{"formula": "CrB-type SiY", "case": "(110) top surface, current in that plane and perpendicular to [001], single crystal with fully diffuse surfaces", "xc": "r2SCAN + a Boltzmann size-effect model", "remark": "not checked against measurements; its bulk resistivity comes from a calculation that missed its lab check", "resistivity of a 5 nm wide square wire at 295 K [μΩ cm]": 136, "resistivity of a 10 nm wide square wire at 295 K [μΩ cm]": 87.8, "resistivity of a 20 nm wide square wire at 295 K [μΩ cm]": 64.0}